Simulation summary

DFT-r2SCAN gives Sr₄Ga₁₁Ge₁₂ (Pm3̄n) a ρ of 5.35 g/cm^3, an energy above the convex hull of competing phases of 32 meV/atom, an atomisation energy per atom of 3.45 eV atom⁻¹ and a DOS at E_F of 0.23 per eV per atom.